First-principles data

## polar Pca2₁ ZrO2 with cation-site fractions of 9.38% Sc and 9.38% V, σ = 0, Zr26Sc3V3O64 SQS (one configuration), monodomain, direction 1 = longest axis, direction 3 = +P defined from the fluorite structure
DFT-HSE06 results
remark: not checked against measurements
piezoelectric coefficient d31: -3.5 pm/V
piezoelectric coefficient d32: -1.7 pm/V
piezoelectric coefficient d15: -26.2 pm/V
piezoelectric coefficient d24: -6.2 pm/V

## H-passivated Ge(111) surface with one H bonded to each top-layer Ge, band of the Ge-H stretch of GeH bonded to three Ge (9 modes per cell), cell area 1.2 nm²
rev-vdW-DF2 results
harmonic freq. (intensity-weighted avg.): 1964 1/cm

## a-Si3N4 surface bearing 4.3 NH2 groups and 4.3 NH groups per nm², MoO2Cl2 adsorbed on a full inhibitor layer of CF3COOH (bound by CF3COOH + NH2* → C2O2F3* + NH3; 3.4 per nm²), less one molecule per cell,, 1.16 nm² supercell
r²SCAN+rVV10 results
remark: not checked against measurements; one patch of a glass that a learned potential made; the slab has a lower form
molecular adsorption energy, E(surface + molecule) − E(surface) − E(molecule): -0.98 eV

## CF4 adsorption complex on Si0.5Ge0.5(100)-(2x1) at an hydrogen coverage of one atom per dimer atom, not dissociated, surface concentration 0.82E14 cm-2
r²SCAN+rVV10 results
remark: one random arrangement of the alloy
E_def,surf: 0.00 eV
deformation energy of the adsorbate: 0.00 eV
E_int between the deformed adsorbate and surface: -0.19 eV
adsorption energy contribution from nonlocal vdW correlation: -0.15 eV
change in vibrational zero-point energy (ZPE) due to adsorption: 0.01 eV
highest harmonic wavenumber of the adsorbate: 1234 1/cm

## fcc Cu bicrystal with an asymmetric 52.2° Σ75 boundary (3 -4 0)∥(2 -11 10) and interstitial N at the boundary, rank 12 among 90 sites, lowest MLIP energy first, solute density 1.04 nm⁻²
RPBE results
remark: not checked against measurements
E_seg relative to the most stable site in bulk Cu (negative if bound): -0.49 eV

## the first intermediate in the aqueous cleavage of the Si-O bond of Si(CH3)(OH)2-OH (a cluster model of a low-k organosilicate) by H3PO4, 3 further explicit waters, etchant at 1 mol/L, associative path; at this point: adduct
ωB97M-V/SMD//B3LYP-D4 results
WBI(Si–O_leaving): 0.68
intrinsic atomic orbital partial charge on the central silicon atom: 1.78 e
q_IAO(leaving O): -0.86 e

## interstitial Mg in amorphous TiO2, net charge +2, mean of per-cell minimum-energy sites
DFT-r2SCAN results
remark: this method missed its lab check; a learned potential made the glass
dNN of Mg: 2.01 Å

## low-density amorphous structure of InGaZnO4 at 5.24 grams per cubic centimetre, O atom (bonded to 3 In; 3.24 Å from the defect) at interstitial H (charge -1; as a hydroxyl; nearest metals Ga at 2.5 Å, Zn at 2.5 Å, In at 2.7 Å, Zn at 3.0 Å and In at 3.1 Å)
DFT-r2SCAN results
remark: such values missed their lab check; a learned potential made the glass; it may ionize in a larger cell; metals trap two of the electrons, and in HSE06 such forms are almost never as stable as charge +1; includes a lasting rearrangement of the glass
¹⁷O quadrupole coupling constant (C_Q): 5.74 MHz
electric field gradient asymmetry parameter: 0.76

## one added water molecule (whole or as two hydroxyls) in amorphous In-Ga-Zn oxide (In:Ga:Zn = 1:1:2), at a site beside a void where it rests at charge 0 as two hydroxyls, with O bonded to Ga at 1.85 Å, Zn at 2.07 Å, and O bonded to Zn at 2.03 Å, In at 2.19 Å, Zn at 2.44 Å, Fermi level at the conduction band minimum, against water vapour
DFT-r2SCAN results
remark: a learned potential made the glass; not checked against measurements, and a related check on crystals missed; without dispersion; one site in one model
E_form, charge state 0: -1.37 eV

## the reaction SiH2Cl2* → SiH2Cl* + Cl* on Mo(111)
harmonic transition-state theory on rev-vdW-DF2 results
remark: this method missed its lab check on barriers; it probably has a faster way to split
200 °C forward rate constant, log10(k/s⁻¹): 12.1
300 °C forward rate constant, log10(k/s⁻¹): 12.2
400 °C forward rate constant, log10(k/s⁻¹): 12.3
log10 of the reverse rate constant in s⁻¹ at 300 °C, per site at unit coverages: -6.9
log10 of the reactive sticking probability at 300 °C: 0.0

## adsorbed Cu monomer on Si(100)-(2×1) with one Cl at each end of every surface dimer
DFT-PBEsol results
remark: the same calculation in r2SCAN+rVV10 missed its lab check on barriers; the adatom is metastable, as it's lower once it enters or rearranges the surface
adatom migration barrier for hopping in the most favorable direction: 0.282 eV

## gas-phase proton-transfer reaction Si(CH3)4 + HCOOH → Si(CH3)3(OCHO) + CH4
PBE0-D3(BJ)//ωB97X-D3(BJ) results
molar reaction enthalpy ΔrH at T = 298 K: -101.8 kJ mol⁻¹